Relaxed structures from a DFT study of Ga on Mo's site in free-standing monolayer 2H-MoSe2

They can include metastable forms and reference structures, such as a clean host or a free molecule. Learned potentials proposed many of the starting structures, and made any amorphous part.

A slab (GaMo35Se72, charge +2, net moment 1 μB), relaxed in r2SCAN+rVV10:
108
Lattice="19.822 0 0 -9.911 17.1663 0 0 0 19" pbc="T T F"
Se -0.007 2.184 7.66
Se -8.024 16.064 7.666
Se 3.363 1.937 7.803
Se 1.689 4.88 7.829
Se -4.839 16.183 7.831
Se 6.658 1.914 7.887
Se 9.933 1.909 7.932
Se 4.99 4.803 7.887
Se 8.282 4.778 7.924
Se 11.568 4.766 7.947
Se 14.851 4.753 7.941
Se -1.685 4.852 7.863
Se -3.317 7.639 7.931
Se 6.623 7.642 7.932
Se 9.915 7.629 7.948
Se 13.209 7.622 7.938
Se 0.001 7.665 7.911
Se 3.323 7.664 7.913
Se -4.951 10.469 7.932
Se -1.645 10.491 7.925
Se 1.658 10.5 7.937
Se 11.545 10.48 7.943
Se -6.549 13.277 7.866
Se -3.269 13.329 7.912
Se 0.014 13.346 7.937
Se -1.61 16.207 7.914
Se 13.215 1.902 7.957
Se 16.509 1.856 7.968
Se 4.957 10.491 7.955
Se 8.258 10.488 7.958
Se 3.3 13.345 7.968
Se 6.571 13.329 7.979
Se 9.866 13.363 7.97
Se 1.656 16.208 7.954
Se 4.922 16.187 7.98
Se 8.166 16.154 8.035
Ga 0.222 0.131 8.915
Mo 1.71 2.96 9.428
Mo -6.491 17.161 9.431
Mo 6.633 -0.001 9.55
Mo 4.98 2.871 9.515
Mo -1.678 2.97 9.511
Mo 0.006 5.73 9.535
Mo 3.319 5.74 9.549
Mo -8.176 14.222 9.515
Mo -4.942 14.301 9.537
Mo 9.913 0.006 9.598
Mo 13.196 0.001 9.63
Mo 8.273 2.864 9.577
Mo 11.566 2.858 9.609
Mo 14.866 2.855 9.617
Mo 6.621 5.727 9.577
Mo 9.916 5.721 9.601
Mo 13.218 5.724 9.605
Mo 16.513 5.723 9.582
Mo -1.653 8.588 9.584
Mo 1.66 8.586 9.582
Mo 4.965 8.576 9.597
Mo 8.261 8.582 9.61
Mo 11.57 8.58 9.606
Mo 14.857 8.574 9.597
Mo -3.297 11.435 9.585
Mo -0.002 11.439 9.597
Mo 3.297 11.433 9.616
Mo 6.602 11.422 9.63
Mo 9.907 11.44 9.619
Mo 13.216 11.435 9.584
Mo -1.643 14.305 9.582
Mo 1.642 14.3 9.616
Mo 8.164 14.225 9.705
Mo 4.932 14.288 9.651
Mo 6.495 17.118 9.704
Se -0.005 1.821 10.944
Se -8.331 16.244 10.949
Se 3.289 1.896 11.108
Se 6.598 1.911 11.208
Se -1.631 4.794 11.221
Se 1.663 4.754 11.183
Se 4.958 4.753 11.207
Se 8.257 4.763 11.248
Se -3.301 7.627 11.248
Se 0.006 7.617 11.224
Se 3.305 7.614 11.24
Se -4.952 10.488 11.249
Se -6.571 13.35 11.225
Se -3.308 13.357 11.226
Se -4.959 16.224 11.185
Se -1.661 16.216 11.24
Se 9.901 1.913 11.259
Se 13.209 1.918 11.282
Se 16.567 1.928 11.262
Se 11.563 4.771 11.265
Se 14.873 4.773 11.263
Se 6.61 7.612 11.259
Se 9.916 7.622 11.265
Se 13.217 7.627 11.27
Se -1.655 10.484 11.254
Se 1.64 10.473 11.261
Se 4.942 10.458 11.276
Se 8.268 10.474 11.283
Se 11.573 10.488 11.264
Se -0.018 13.344 11.261
Se 3.266 13.326 11.29
Se 6.535 13.269 11.34
Se 9.956 13.377 11.264
Se 8.09 16.111 11.33
Se 1.621 16.211 11.276
Se 4.852 16.186 11.339

A slab (GaMo35Se72, charge +2, net moment 1 μB), relaxed in r2SCAN+rVV10:
108
Lattice="19.822 0 0 -9.911 17.1663 0 0 0 19" pbc="T T F"
Se -0.016 2.18 7.664
Se -8.031 16.061 7.663
Se 3.353 1.935 7.802
Se 1.681 4.878 7.829
Se -4.846 16.183 7.829
Se 6.649 1.913 7.886
Se 9.925 1.908 7.931
Se 4.982 4.801 7.886
Se 8.274 4.776 7.923
Se 11.559 4.765 7.946
Se 14.843 4.752 7.939
Se -1.692 4.85 7.862
Se -3.325 7.639 7.929
Se 6.615 7.641 7.931
Se 9.907 7.627 7.947
Se 13.201 7.621 7.936
Se -0.006 7.664 7.91
Se 3.315 7.662 7.913
Se -4.958 10.467 7.929
Se -1.652 10.49 7.924
Se 1.65 10.499 7.936
Se 11.537 10.478 7.94
Se -6.557 13.275 7.862
Se -3.277 13.328 7.91
Se 0.007 13.345 7.936
Se -1.617 16.206 7.912
Se 13.207 1.901 7.955
Se 16.501 1.856 7.964
Se 4.949 10.489 7.954
Se 8.25 10.486 7.956
Se 3.292 13.344 7.967
Se 6.563 13.327 7.975
Se 9.859 13.36 7.964
Se 1.648 16.207 7.953
Se 4.914 16.185 7.975
Se 8.161 16.154 8.03
Ga 0.218 0.125 8.921
Mo 1.7 2.958 9.43
Mo -6.499 17.159 9.429
Mo 4.971 2.869 9.514
Mo -1.686 2.969 9.512
Mo -0.002 5.729 9.535
Mo 3.311 5.738 9.548
Mo -8.184 14.22 9.512
Mo -4.95 14.3 9.534
Mo -3.286 17.164 9.548
Mo 9.905 0.005 9.596
Mo 13.189 0 9.628
Mo 8.265 2.863 9.576
Mo 11.558 2.857 9.608
Mo 14.858 2.853 9.615
Mo 6.613 5.726 9.576
Mo 9.908 5.719 9.6
Mo 13.211 5.723 9.604
Mo 16.506 5.722 9.58
Mo -1.661 8.587 9.583
Mo 1.652 8.585 9.581
Mo 4.957 8.575 9.597
Mo 8.254 8.58 9.609
Mo 11.562 8.578 9.604
Mo 14.85 8.573 9.595
Mo -3.305 11.434 9.583
Mo -0.009 11.438 9.596
Mo 3.29 11.432 9.616
Mo 6.595 11.421 9.628
Mo 9.9 11.44 9.615
Mo 13.208 11.433 9.58
Mo -1.65 14.304 9.581
Mo 1.635 14.299 9.615
Mo 4.926 14.288 9.648
Mo 8.157 14.224 9.698
Mo 6.488 17.117 9.698
Se -0.013 1.828 10.948
Se -8.336 16.241 10.948
Se 3.281 1.894 11.107
Se 6.59 1.91 11.206
Se -1.64 4.794 11.22
Se 1.656 4.754 11.183
Se 4.949 4.751 11.206
Se 8.249 4.762 11.247
Se -3.309 7.627 11.246
Se -0.002 7.617 11.224
Se 3.298 7.613 11.239
Se -4.96 10.487 11.246
Se -6.579 13.349 11.221
Se -3.316 13.356 11.223
Se -4.966 16.223 11.182
Se -1.669 16.215 11.239
Se 9.893 1.911 11.258
Se 13.202 1.916 11.28
Se 16.559 1.925 11.259
Se 11.555 4.769 11.264
Se 14.866 4.771 11.26
Se 6.602 7.611 11.259
Se 9.909 7.621 11.264
Se 13.209 7.626 11.268
Se -1.663 10.484 11.252
Se 1.632 10.472 11.261
Se 4.935 10.458 11.276
Se 8.261 10.474 11.281
Se 11.565 10.488 11.261
Se -0.025 13.344 11.26
Se 3.26 13.326 11.288
Se 6.53 13.27 11.337
Se 9.947 13.377 11.26
Se 8.089 16.113 11.319
Se 1.614 16.21 11.275
Se 4.847 16.186 11.336

A slab (GaMo35Se72, charge +2, net moment 3 μB), relaxed in r2SCAN+rVV10:
108
Lattice="19.822 0 0 -9.911 17.1663 0 0 0 19" pbc="T T F"
Se -7.969 16.043 7.606
Se 3.325 1.976 7.932
Se -6.533 13.255 7.893
Se 9.863 13.295 7.932
Se 8.079 16.094 7.948
Se -4.839 16.194 7.901
Se 6.647 1.922 7.991
Se 9.938 1.905 8.034
Se 0.009 2.114 7.952
Se -1.664 4.821 8.048
Se 4.975 4.798 7.998
Se 8.276 4.77 8.021
Se 11.584 4.757 8.047
Se 1.669 4.869 7.996
Se -3.301 7.633 8.043
Se 6.612 7.625 8.02
Se 9.919 7.605 8.023
Se 13.225 7.603 8.035
Se -0.003 7.655 8.033
Se 3.305 7.657 8.02
Se -4.937 10.456 8.006
Se -1.646 10.487 8.024
Se 1.646 10.494 8.03
Se 4.934 10.47 8.021
Se 8.238 10.456 7.999
Se 11.572 10.45 7.985
Se -3.265 13.332 7.987
Se 0.006 13.345 8.026
Se 3.277 13.342 8.038
Se 6.525 13.287 7.981
Se -1.616 16.213 8.004
Se 1.649 16.212 8.04
Se 4.903 16.192 8.045
Se 13.239 1.909 8.067
Se 16.573 1.876 8.128
Se 14.879 4.741 8.061
Ga -9.734 17.054 8.827
Mo 3.394 0.001 9.479
Mo -8.206 14.222 9.479
Mo 4.973 2.872 9.631
Mo 1.708 2.979 9.641
Mo -6.6 11.436 9.636
Mo 9.912 11.413 9.628
Mo 8.175 14.183 9.637
Mo -4.957 14.298 9.592
Mo -3.29 17.162 9.638
Mo 8.277 2.864 9.677
Mo 11.57 2.857 9.712
Mo 14.887 2.851 9.744
Mo -3.316 5.743 9.716
Mo 6.615 5.719 9.678
Mo 9.919 5.709 9.694
Mo 13.231 5.71 9.712
Mo 0.007 5.762 9.699
Mo 3.329 5.755 9.674
Mo -1.65 8.598 9.7
Mo 1.651 8.595 9.694
Mo 4.958 8.576 9.686
Mo 8.267 8.573 9.676
Mo 11.568 8.574 9.676
Mo 14.864 8.58 9.692
Mo -3.306 11.444 9.668
Mo -0.006 11.443 9.692
Mo 3.295 11.434 9.693
Mo 6.589 11.422 9.672
Mo -1.65 14.311 9.669
Mo 1.636 14.306 9.7
Mo 4.934 14.275 9.698
Mo -0.001 17.163 9.693
Mo 3.283 17.156 9.716
Mo -1.62 2.973 9.758
Mo 6.52 17.085 9.753
Se -8.508 16.353 10.865
Se 3.304 1.865 11.235
Se -6.636 13.391 11.249
Se 9.946 13.367 11.228
Se -5.006 16.214 11.242
Se 6.601 1.901 11.307
Se 0.032 2.034 11.289
Se 1.689 4.815 11.349
Se 4.965 4.752 11.325
Se 8.259 4.762 11.347
Se 6.619 7.623 11.341
Se 9.917 7.625 11.343
Se -4.969 10.509 11.329
Se 4.954 10.474 11.347
Se 8.274 10.489 11.32
Se 11.566 10.502 11.309
Se -3.334 13.371 11.301
Se 8.163 16.115 11.282
Se -1.677 16.214 11.333
Se 9.904 1.903 11.357
Se 13.215 1.9 11.383
Se 16.568 1.877 11.391
Se 11.567 4.767 11.367
Se 14.874 4.767 11.389
Se -1.653 4.86 11.394
Se 3.312 7.64 11.351
Se 13.21 7.635 11.355
Se -3.309 7.658 11.367
Se 0.006 7.658 11.364
Se -1.668 10.509 11.352
Se 1.645 10.495 11.357
Se 3.28 13.333 11.358
Se 6.585 13.298 11.359
Se -0.023 13.352 11.35
Se 1.625 16.206 11.37
Se 4.88 16.162 11.394

A slab (GaMo35Se72, net moment 3 μB), relaxed in r2SCAN+rVV10:
108
Lattice="19.822 0 0 -9.911 17.1663 0 0 0 19" pbc="T T F"
Se 6.612 1.906 7.843
Se 9.911 1.907 7.841
Se 13.209 1.906 7.842
Se -1.662 4.822 7.821
Se 1.662 4.822 7.821
Se 4.959 4.77 7.843
Se 8.26 4.767 7.844
Se 11.561 4.767 7.844
Se 14.863 4.77 7.842
Se -3.308 7.64 7.84
Se 0 7.646 7.844
Se 3.307 7.64 7.84
Se 6.609 7.626 7.841
Se 9.911 7.626 7.844
Se 13.213 7.626 7.841
Se -4.947 10.479 7.84
Se -1.649 10.49 7.839
Se 1.648 10.49 7.839
Se 4.946 10.479 7.84
Se 8.257 10.483 7.842
Se 11.564 10.483 7.842
Se -6.564 13.312 7.82
Se -3.288 13.34 7.844
Se 0 13.345 7.839
Se 3.287 13.34 7.844
Se 6.564 13.312 7.82
Se -4.902 16.191 7.82
Se -1.639 16.208 7.84
Se 1.639 16.208 7.84
Se 4.901 16.191 7.82
Se 3.296 1.902 7.86
Se 16.525 1.901 7.86
Se 0 1.994 7.862
Se 9.911 13.357 7.859
Se -8.181 16.165 7.859
Se 8.182 16.166 7.86
Ga -0.001 -0.002 9.496
Mo 9.911 0 9.5
Mo 4.965 2.865 9.5
Mo 8.262 2.858 9.5
Mo 11.559 2.858 9.5
Mo 14.856 2.865 9.5
Mo -1.681 2.972 9.5
Mo 1.681 2.972 9.5
Mo -3.308 5.741 9.5
Mo 0 5.741 9.5
Mo 3.307 5.741 9.5
Mo 6.608 5.723 9.5
Mo 9.911 5.72 9.5
Mo 13.214 5.723 9.5
Mo -1.655 8.592 9.5
Mo 1.654 8.591 9.5
Mo 4.957 8.58 9.5
Mo 8.257 8.579 9.5
Mo 11.565 8.579 9.5
Mo 14.864 8.58 9.5
Mo -6.591 11.428 9.5
Mo -3.296 11.434 9.5
Mo 0 11.442 9.5
Mo 3.296 11.435 9.5
Mo 6.591 11.428 9.5
Mo 9.911 11.431 9.5
Mo -8.177 14.221 9.499
Mo 8.176 14.221 9.499
Mo -4.938 14.293 9.5
Mo -1.642 14.3 9.5
Mo 1.641 14.3 9.5
Mo 4.937 14.293 9.5
Mo -6.495 17.133 9.499
Mo 6.495 17.133 9.499
Mo -3.284 17.157 9.5
Mo 3.283 17.157 9.5
Se 3.296 1.901 11.14
Se 16.525 1.901 11.14
Se 0 1.994 11.139
Se 9.911 13.358 11.14
Se -8.184 16.167 11.136
Se 8.183 16.167 11.137
Se 6.612 1.906 11.158
Se 9.911 1.907 11.16
Se 13.209 1.906 11.158
Se -1.663 4.823 11.18
Se 1.662 4.822 11.18
Se 4.958 4.77 11.158
Se 8.26 4.767 11.157
Se 11.562 4.767 11.157
Se 14.863 4.77 11.158
Se -3.308 7.64 11.161
Se 0 7.646 11.157
Se 3.307 7.64 11.161
Se 6.609 7.627 11.16
Se 9.911 7.626 11.157
Se 13.213 7.626 11.16
Se -4.947 10.479 11.161
Se -1.649 10.491 11.162
Se 1.648 10.491 11.162
Se 4.946 10.479 11.161
Se 8.257 10.484 11.158
Se 11.564 10.484 11.158
Se -6.565 13.313 11.179
Se -3.288 13.34 11.156
Se 0 13.346 11.162
Se 3.288 13.34 11.156
Se 6.564 13.313 11.179
Se -4.903 16.191 11.18
Se -1.639 16.208 11.161
Se 1.639 16.208 11.16
Se 4.902 16.192 11.179

A slab (GaMo35Se72, net moment 1 μB), relaxed in r2SCAN+rVV10:
108
Lattice="19.822 0 0 -9.911 17.1663 0 0 0 19" pbc="T T F"
Se 6.613 1.909 7.843
Se 9.911 1.91 7.841
Se 13.209 1.91 7.842
Se -1.662 4.826 7.82
Se 1.661 4.824 7.82
Se 4.959 4.773 7.843
Se 8.26 4.77 7.844
Se 11.561 4.771 7.843
Se 14.863 4.775 7.843
Se -3.307 7.644 7.84
Se 0.001 7.649 7.845
Se 3.308 7.643 7.84
Se 6.609 7.63 7.841
Se 9.911 7.63 7.843
Se 13.213 7.63 7.841
Se -4.945 10.482 7.84
Se -1.647 10.493 7.839
Se 1.649 10.493 7.839
Se 4.947 10.482 7.839
Se 8.258 10.487 7.843
Se 11.566 10.487 7.842
Se -6.562 13.315 7.821
Se -3.286 13.343 7.844
Se 0.001 13.348 7.839
Se 3.289 13.344 7.844
Se 6.565 13.317 7.82
Se -4.901 16.194 7.821
Se -1.638 16.21 7.84
Se 1.639 16.21 7.839
Se 4.902 16.195 7.819
Se 3.297 1.905 7.86
Se 16.523 1.906 7.859
Se -0.002 1.994 7.864
Se 9.911 13.36 7.859
Se -8.18 16.169 7.862
Se 8.183 16.172 7.862
Ga -0.001 0.001 9.498
Mo 9.911 0.003 9.5
Mo 4.966 2.867 9.5
Mo 8.262 2.861 9.5
Mo 11.559 2.862 9.5
Mo 14.856 2.868 9.5
Mo -1.686 2.976 9.501
Mo 1.684 2.975 9.501
Mo -3.307 5.745 9.5
Mo 0 5.743 9.5
Mo 3.307 5.744 9.5
Mo 6.608 5.727 9.5
Mo 9.911 5.724 9.5
Mo 13.213 5.727 9.5
Mo -4.956 8.583 9.5
Mo -1.654 8.595 9.5
Mo 1.655 8.595 9.5
Mo 4.958 8.583 9.5
Mo 8.257 8.582 9.5
Mo 11.565 8.582 9.5
Mo -6.59 11.431 9.5
Mo -3.295 11.438 9.5
Mo 0.001 11.445 9.5
Mo 3.297 11.438 9.5
Mo 6.591 11.433 9.5
Mo 9.912 11.435 9.5
Mo -8.177 14.225 9.499
Mo 8.179 14.222 9.499
Mo -4.935 14.295 9.5
Mo -1.64 14.303 9.5
Mo 1.642 14.304 9.5
Mo 4.939 14.297 9.5
Mo -6.495 17.137 9.5
Mo 6.492 17.14 9.499
Mo -3.282 17.16 9.5
Mo 3.283 17.16 9.5
Se 3.297 1.905 11.141
Se 16.523 1.906 11.141
Se -0.002 1.995 11.138
Se 9.911 13.36 11.14
Se -8.182 16.17 11.136
Se 8.184 16.174 11.136
Se 6.613 1.909 11.158
Se 9.911 1.91 11.159
Se 13.209 1.909 11.157
Se -1.662 4.826 11.181
Se 1.662 4.825 11.181
Se 4.959 4.773 11.158
Se 8.26 4.77 11.157
Se 11.562 4.771 11.157
Se 14.863 4.775 11.158
Se -3.307 7.644 11.161
Se 0.001 7.649 11.156
Se 3.308 7.643 11.161
Se 6.609 7.63 11.16
Se 9.911 7.63 11.157
Se 13.213 7.63 11.16
Se -4.945 10.482 11.161
Se -1.647 10.494 11.162
Se 1.649 10.494 11.162
Se 4.947 10.483 11.16
Se 8.258 10.487 11.157
Se 11.566 10.487 11.158
Se -6.563 13.316 11.179
Se -3.286 13.343 11.157
Se 0.001 13.348 11.162
Se 3.289 13.344 11.156
Se 6.565 13.318 11.179
Se -4.901 16.194 11.179
Se -1.638 16.21 11.161
Se 1.639 16.21 11.161
Se 4.902 16.195 11.18

A slab (GaMo35Se72, net moment 3 μB), relaxed in r2SCAN+rVV10:
108
Lattice="19.822 0 0 -9.911 17.1663 0 0 0 19" pbc="T T F"
Se 6.614 1.905 7.842
Se 9.913 1.906 7.841
Se 13.212 1.905 7.843
Se -1.661 4.824 7.818
Se 1.665 4.824 7.819
Se 4.961 4.77 7.842
Se 8.262 4.766 7.843
Se 11.564 4.766 7.843
Se 14.865 4.769 7.841
Se -3.306 7.64 7.839
Se 0.002 7.647 7.843
Se 3.31 7.64 7.839
Se 6.611 7.626 7.84
Se 9.913 7.625 7.843
Se 13.215 7.626 7.84
Se -4.945 10.479 7.839
Se -1.646 10.491 7.838
Se 1.651 10.491 7.839
Se 4.949 10.479 7.84
Se 8.259 10.483 7.843
Se 11.567 10.483 7.842
Se -6.563 13.313 7.821
Se -3.286 13.34 7.844
Se 0.003 13.345 7.839
Se 3.291 13.34 7.845
Se 6.567 13.313 7.823
Se -4.901 16.191 7.821
Se -1.637 16.207 7.84
Se 1.642 16.207 7.84
Se 4.905 16.19 7.822
Se 3.298 1.9 7.86
Se 16.529 1.899 7.861
Se 0.003 1.999 7.858
Se 9.912 13.356 7.861
Se -8.18 16.167 7.862
Se 8.186 16.166 7.865
Ga 0.003 0.003 9.505
Mo 9.913 -0.001 9.5
Mo 4.967 2.864 9.5
Mo 8.264 2.857 9.5
Mo 11.562 2.857 9.5
Mo 14.859 2.864 9.5
Mo -1.678 2.973 9.498
Mo 1.683 2.974 9.498
Mo -3.306 5.741 9.499
Mo 0.002 5.742 9.498
Mo 3.31 5.741 9.499
Mo 6.61 5.723 9.5
Mo 9.913 5.719 9.5
Mo 13.216 5.723 9.5
Mo -4.955 8.58 9.499
Mo -1.653 8.592 9.499
Mo 1.657 8.591 9.5
Mo 4.96 8.58 9.5
Mo 8.259 8.578 9.5
Mo 11.567 8.578 9.5
Mo -6.589 11.428 9.5
Mo -3.294 11.434 9.5
Mo 0.002 11.442 9.5
Mo 3.298 11.434 9.501
Mo 6.593 11.427 9.501
Mo 9.913 11.429 9.501
Mo -8.176 14.221 9.501
Mo 8.18 14.221 9.503
Mo -4.936 14.292 9.5
Mo -1.64 14.3 9.5
Mo 1.644 14.3 9.501
Mo 4.94 14.292 9.502
Mo -6.494 17.132 9.502
Mo 6.498 17.131 9.503
Mo -3.282 17.156 9.5
Mo 3.286 17.156 9.501
Se 3.297 1.901 11.14
Se 16.529 1.902 11.139
Se 0.002 1.998 11.139
Se 9.914 13.354 11.143
Se -8.181 16.166 11.14
Se 8.183 16.165 11.143
Se 6.614 1.905 11.158
Se 9.913 1.906 11.16
Se 13.212 1.906 11.158
Se -1.661 4.824 11.178
Se 1.665 4.824 11.178
Se 4.961 4.77 11.157
Se 8.262 4.766 11.156
Se 11.564 4.766 11.156
Se 14.865 4.77 11.157
Se -3.306 7.64 11.16
Se 0.002 7.646 11.156
Se 3.31 7.639 11.16
Se 6.611 7.625 11.159
Se 9.913 7.625 11.156
Se 13.215 7.626 11.159
Se -4.945 10.478 11.16
Se -1.647 10.49 11.161
Se 1.65 10.49 11.162
Se 4.949 10.478 11.161
Se 8.26 10.482 11.158
Se 11.567 10.482 11.158
Se -6.563 13.312 11.18
Se -3.286 13.34 11.156
Se 0.002 13.345 11.162
Se 3.289 13.339 11.158
Se 6.566 13.311 11.181
Se -4.9 16.19 11.18
Se -1.637 16.207 11.16
Se 1.641 16.207 11.161
Se 4.903 16.191 11.182

A slab (GaMo35Se72, charge +1, net moment 2 μB), relaxed in r2SCAN+rVV10:
108
Lattice="19.822 0 0 -9.911 17.1663 0 0 0 19" pbc="T T F"
Se -7.976 16.05 7.612
Se 3.324 1.975 7.93
Se -6.535 13.257 7.892
Se 9.864 13.298 7.925
Se 8.077 16.095 7.94
Se -4.838 16.196 7.893
Se 6.646 1.922 7.982
Se 9.937 1.91 8.025
Se 0.012 2.111 7.957
Se -1.663 4.822 8.038
Se 4.976 4.799 7.996
Se 8.28 4.77 8.016
Se 11.58 4.757 8.04
Se 1.667 4.868 7.987
Se -3.305 7.632 8.036
Se 6.612 7.625 8.011
Se 9.919 7.609 8.015
Se 13.225 7.604 8.025
Se -0.003 7.655 8.031
Se 3.308 7.655 8.014
Se 11.57 10.448 7.98
Se -4.938 10.458 7.999
Se -1.645 10.486 8.017
Se 1.645 10.493 8.022
Se 4.934 10.47 8.012
Se 8.242 10.454 7.993
Se -3.267 13.329 7.98
Se 0.006 13.346 8.017
Se 3.278 13.339 8.028
Se 6.525 13.284 7.981
Se -1.616 16.212 7.999
Se 1.646 16.211 8.034
Se 4.898 16.193 8.032
Se 13.239 1.91 8.056
Se 16.572 1.877 8.119
Se 14.877 4.745 8.057
Ga -9.744 17.055 8.847
Mo -8.21 14.224 9.474
Mo -6.511 17.164 9.477
Mo 6.62 -0.001 9.63
Mo 4.978 2.871 9.624
Mo 1.713 2.986 9.639
Mo -6.602 11.433 9.629
Mo 9.913 11.419 9.621
Mo 8.18 14.188 9.629
Mo -4.955 14.304 9.585
Mo 9.909 0.003 9.683
Mo 14.884 2.85 9.733
Mo 8.273 2.86 9.668
Mo 11.574 2.855 9.702
Mo -1.626 2.98 9.749
Mo -3.309 5.74 9.708
Mo 6.62 5.724 9.669
Mo 9.921 5.715 9.684
Mo 13.225 5.714 9.702
Mo 0.007 5.755 9.691
Mo 3.321 5.752 9.667
Mo -1.655 8.597 9.691
Mo 1.657 8.596 9.685
Mo 4.962 8.579 9.677
Mo 8.263 8.57 9.668
Mo 11.57 8.57 9.668
Mo 14.862 8.582 9.683
Mo -3.305 11.441 9.66
Mo -0.005 11.446 9.683
Mo 3.294 11.432 9.684
Mo 6.589 11.412 9.664
Mo -1.651 14.306 9.66
Mo 1.637 14.3 9.69
Mo 4.929 14.281 9.687
Mo 6.513 17.083 9.74
Mo 3.284 17.16 9.705
Se -8.493 16.349 10.867
Se 3.307 1.867 11.228
Se -6.633 13.388 11.237
Se 9.945 13.369 11.223
Se -4.999 16.214 11.239
Se 6.602 1.901 11.3
Se 9.904 1.906 11.347
Se 0.035 2.038 11.28
Se 1.688 4.82 11.346
Se 4.968 4.756 11.313
Se 8.263 4.762 11.334
Se 3.317 7.64 11.34
Se 6.618 7.623 11.333
Se 9.917 7.629 11.333
Se 13.211 7.635 11.346
Se 0.006 7.659 11.349
Se -4.969 10.509 11.319
Se -1.665 10.508 11.341
Se 1.644 10.494 11.347
Se 4.953 10.474 11.339
Se 8.276 10.486 11.31
Se 11.564 10.498 11.299
Se 3.281 13.331 11.347
Se 6.582 13.295 11.34
Se -3.334 13.368 11.29
Se -0.022 13.353 11.34
Se 8.168 16.122 11.262
Se -1.675 16.213 11.32
Se 13.215 1.9 11.373
Se 16.565 1.877 11.378
Se 11.564 4.767 11.355
Se 14.871 4.77 11.374
Se -1.652 4.86 11.388
Se -3.313 7.656 11.356
Se 1.624 16.205 11.355
Se 4.877 16.165 11.384

A slab (GaMo35Se72, charge +1, net moment 2 μB), relaxed in r2SCAN+rVV10:
108
Lattice="19.822 0 0 -9.911 17.1663 0 0 0 19" pbc="T T F"
Se 3.307 1.915 7.847
Se 6.617 1.91 7.839
Se 9.913 1.909 7.838
Se 13.218 1.909 7.841
Se -1.66 4.835 7.813
Se 1.668 4.831 7.819
Se 4.963 4.776 7.84
Se 8.263 4.769 7.841
Se 11.564 4.766 7.844
Se 14.865 4.762 7.841
Se -3.311 7.638 7.843
Se 3.308 7.644 7.836
Se 6.61 7.626 7.838
Se 9.911 7.624 7.841
Se 13.212 7.624 7.838
Se -0.001 7.651 7.843
Se -4.953 10.482 7.839
Se -1.654 10.495 7.837
Se 1.645 10.493 7.838
Se 4.943 10.477 7.836
Se 8.255 10.478 7.84
Se 11.564 10.478 7.839
Se -6.58 13.321 7.821
Se -3.297 13.346 7.842
Se -0.006 13.349 7.837
Se 3.283 13.339 7.843
Se 6.559 13.304 7.818
Se 9.904 13.343 7.848
Se -8.21 16.182 7.847
Se -4.917 16.202 7.821
Se -1.644 16.212 7.839
Se 1.639 16.212 7.843
Se 4.892 16.184 7.813
Se 16.551 1.887 7.865
Se 0.002 2.024 7.851
Se 8.157 16.149 7.851
Mo 9.908 0.006 9.5
Ga 19.795 0.013 9.47
Mo 4.97 2.869 9.498
Mo 8.266 2.861 9.499
Mo 11.564 2.854 9.5
Mo 14.868 2.859 9.501
Mo -1.662 2.997 9.501
Mo 1.701 2.975 9.496
Mo -3.306 5.729 9.5
Mo -0.002 5.743 9.499
Mo 3.311 5.747 9.499
Mo 6.611 5.725 9.499
Mo 9.912 5.72 9.5
Mo 13.22 5.722 9.5
Mo -1.656 8.595 9.5
Mo 1.655 8.592 9.5
Mo 4.957 8.581 9.5
Mo 8.257 8.576 9.499
Mo 11.565 8.575 9.499
Mo 14.858 8.58 9.5
Mo -6.601 11.432 9.498
Mo -3.303 11.439 9.499
Mo -0.005 11.445 9.5
Mo 3.296 11.435 9.5
Mo 6.588 11.423 9.499
Mo 9.91 11.426 9.498
Mo -8.205 14.234 9.494
Mo 8.183 14.203 9.496
Mo -4.951 14.301 9.497
Mo -1.648 14.305 9.499
Mo 1.638 14.301 9.5
Mo 4.935 14.294 9.499
Mo 6.483 17.105 9.501
Mo -6.52 17.154 9.494
Mo -3.291 17.164 9.498
Mo 3.296 17.163 9.5
Se 3.305 1.913 11.144
Se 16.552 1.886 11.138
Se 0.003 2.016 11.134
Se 9.905 13.345 11.144
Se -8.223 16.19 11.127
Se 8.165 16.153 11.134
Se 6.615 1.91 11.158
Se 9.912 1.909 11.162
Se 13.217 1.909 11.16
Se -1.659 4.836 11.187
Se 1.668 4.828 11.178
Se 4.963 4.775 11.158
Se 8.262 4.769 11.158
Se 11.564 4.766 11.156
Se 14.865 4.763 11.161
Se -3.311 7.639 11.158
Se 3.308 7.644 11.162
Se 6.61 7.626 11.16
Se 9.911 7.624 11.158
Se 13.212 7.625 11.162
Se -0.001 7.651 11.157
Se -4.954 10.483 11.159
Se -1.654 10.495 11.162
Se 1.645 10.493 11.161
Se 4.944 10.477 11.162
Se 8.256 10.479 11.157
Se 11.563 10.48 11.158
Se -6.583 13.324 11.172
Se -3.299 13.347 11.155
Se -0.007 13.349 11.162
Se 3.284 13.339 11.157
Se 6.562 13.306 11.178
Se -4.921 16.203 11.172
Se -1.646 16.212 11.16
Se 1.639 16.212 11.158
Se 4.892 16.183 11.187
